At the MS-PBEl level, hexagonal-diamond Ge (+3% biaxial strain in the (11-20) plane) shows a mean in-plane stress, positive in tension of 4.496 GPa.

According to GGA-PBEsol, Mg₃Pd₄Ga₂ (P3̄m1) (+2.4% biaxial strain in the (0001) plane, other dimensions held) has a mean in-plane stress, positive in tension of 5.980 GPa.

At the rev-vdW-DF2 level, WMo3Se3Te5 (P3m1) (+3% biaxial strain in the (0001) plane) shows a mean in-plane stress, positive in tension of 4.530 GPa.

According to SCAN, AgHgSI (Pmma) (+1.6% biaxial strain in the (001) plane) has a mean in-plane stress, positive in tension of 0.436 GPa.

At the GGA-PBEsol level, MnO (R3̄m) (-2.4% biaxial strain in the (0001) plane) (remark: doubtful) shows a mean in-plane stress, positive in tension of -6.655 GPa.

According to rigid-ion Morse (force field), high-pressure clinoenstatite (MgSiO₃) (+2% biaxial strain in the (100) plane, other dimensions held) has a mean in-plane stress, positive in tension of 4.774 GPa.

At the r²SCAN level, ordered Si₀.₅Ge₁.₅N₂O (P1) (+4.5% biaxial strain in the (001) plane) shows a mean in-plane stress, positive in tension of 10.48 GPa.

According to GGA-PBEsol, GaAlBi2 (Pmm2) (-1.5% biaxial strain in the (001) plane) has a mean in-plane stress, positive in tension of -0.918 GPa.